Computed values

1. orthorhombic lanthanum cuprate [Cmce, no. 64], chlorine on the oxygen site (6-fold site), 1 in every 16 substituted: MACE-MPA-0 (machine-learned potential) substitution energy 2.51 eV
2. monoclinic Zr$_2$VTe$_6$ [C2/m, no. 12], 2D sheet, 2-layer: r2SCAN+rVV10 density of states within about 0.2 eV of the Fermi energy 0.388 states/eV per atom, spin polarisation near the Fermi level 55.51 %, maximum local spin moment 1.910 μ_B
3. rhombohedral ordered Ta$_{0.625}$Nb$_{0.375}$C [R$\bar{3}$m, no. 166], nitrogen on the carbon site (site 1 of 4), dopant: N, 12.5%: BLYP density of states within about 0.4 eV of the Fermi energy 0.344 states/eV per atom
4. Hf2VS3Se3 [P1], neutral Hf vacancy (next to 3 S and 3 Se), 36-atom cell, from the pure elements: SevenNet-l3i5 (machine-learned potential) (remark: doubtful: it includes the strain energy of another functional's geometry) ΔE$_f$ 6.89 eV
5. CsPdCl3 [Ibam], Cu substituting for Pd, 1 in 8: GGA-PBEsol unit cell dimension a 10.43 Å, lattice parameter b 13.56 Å, cell length c 8.755 Å, average distance from the dopant site to its 4 nearest neighbors 2.243 Å, change in average atomic volume -0.279 %
6. orthorhombic BaMnN$_3$ (100) surface [Cmcm, no. 63], 6.2 Å thick film: GGA-PBEsol (remark: doubtful: the cells may differ in a second way, such as a distortion that only some of them made, so their differences needn't come from the stated change) E$_{surf}$ 1.28 J/m²
7. rhombohedral ordered Mg$_{0.5}$Cd$_{0.5}$I$_2$ [R$\bar{3}$m, no. 166], aluminum on the cadmium site, 1 in every 4 substituted: N12 (remark: doubtful: the moment doesn't fit the electron count, so bands are partly filled on this k-mesh) total magnetic moment per cell 0.556 μ_B, maximum local spin moment 0.114 μ_B
8. trigonal ordered K$_{1.5}$Na$_{0.5}$O [P$\bar{3}$m1, no. 164]: SevenNet-0+D3(BJ) (machine-learned potential) (remark: doubtful: it relaxed to a cell whose proportions differ from the given one's by over 8%) mean atomic volume 27.5 Å³/atom
9. tetragonal Nb$_3$Ru$_4$Al (110) surface [P4/mmm, no. 123], 6.5 Å thick film: PET-MAD-S 1.6 (machine-learned potential) E$_{surf}$ 2.30 J/m²
10. monoclinic ScSbO$_4$ [P2$_1$/c, no. 14]: MACE-MPA-0 (machine-learned potential) (remark: without LO-TO splitting) highest Γ-point phonon frequency 743 1/cm
11. trigonal HfZr$_2$Se$_3$Te$_3$ [P3m1, no. 156], bismuth on the tellurium site (site 3 of 3), 1 in every 12 substituted: optPBE-vdW (remark: doubtful: it includes the strain energy of another functional's geometry) substitution energy 1.51 eV
12. monoclinic CsCo$_3$O$_6$ [C2/m, no. 12], neutral oxygen monovacancy (site 1 of 2), 30-atom simulation cell: r2SCAN meta-GGA density of states within about 0.4 eV of the Fermi energy 0.444 states/eV per atom, spin polarisation near the Fermi level -69.06 %, total magnetic moment per cell 6 μ_B, maximum local spin moment 0.981 μ_B
13. tetragonal TaNb$_2$Mo$_5$ (100) surface [I4/mmm, no. 139], 9.0 Å thick film: HSE12s calculated bandgap energy 0.00 eV
14. tetragonal Cr$_5$Ir (110) surface [P4/mmm, no. 123], 8.0 Å thick film: optB88-vdW (remark: doubtful: it includes the strain energy of another functional's geometry) E$_{surf}$ 3.12 J/m²
15. tetragonal YPdZnGe$_2$ [I$\bar{4}$m2, no. 119], silicon on the germanium site, 1 in every 10 substituted: BEEF-vdW density of states within about 0.4 eV of the Fermi energy 0.246 states/eV per atom
16. B2 PdCu, molybdenum on the palladium site, 1 in every 16 substituted: r2SCAN meta-GGA density of states within about 0.4 eV of the Fermi energy 0.602 states/eV per atom, spin polarisation near the Fermi level 12.42 %